{"compound": "amorphous InGaZnO4 of low density (5.53 g/cm³)", "system": "Zn atom (bonded to 4 O; 2.48 Å from the defect) at interstitial H (charge -1; as a hydroxyl; nearest metals Ga at 2.4 Å, Zn at 2.5 Å, Zn at 2.5 Å, Zn at 2.9 Å and Ga at 3.1 Å)", "method": "r2SCAN", "remark": "such values missed their lab check; a learned potential made the glass; it may ionize in a larger cell; metals trap two of the electrons, and in HSE06 such forms are almost never as stable as charge +1; includes a lasting rearrangement of the glass", "⁶⁷Zn NMR quadrupolar coupling parameter C_Q [MHz]": -23.3, "quadrupolar asymmetry parameter ηQ": 0.38}